First-principles data

Compound & Symmetry & System & Theory & Remark & Result \\
\hline
β-Si3N4 & P63/m & C on N's site next to Mg on Si's site, charge -1, on the N site with 3 Si at 1.73 Å & DFT (r2SCAN) & such values missed their lab check & initial-state N 1s core-level shift ΔE_B with respect to the perfect crystal for the atom at 3.5 Å from the defect centre -0.60 eV; initial-state N 1s core-level shift ΔE_B with respect to the perfect crystal for the atom at 3.7 Å from the defect centre -0.62 eV \\
GaN & - & B-for-Ga substitution adjacent to a F-for-N substitution, charge 0 & DFT (r2SCAN) & such values missed their lab check & initial-state N 1s BE shift vs. the perfect crystal (avg. of 3 atoms, 1.9 Å from defect center) 0.12 eV; initial-state N 1s core-level shift ΔE_B with respect to the perfect crystal for the atom at 3.7 Å from the defect centre -0.21 eV \\
AlN & - & Al vacancy, charge -3 & DFT (r2SCAN) & such values missed their lab check & initial-state N 1s BE shift vs. the perfect crystal (avg. of 3 atoms, 2.1 Å from defect center) -2.98 eV; initial-state N 1s core-level shift ΔE_B with respect to the perfect crystal for the atom at 2.4 Å from the defect centre -2.55 eV \\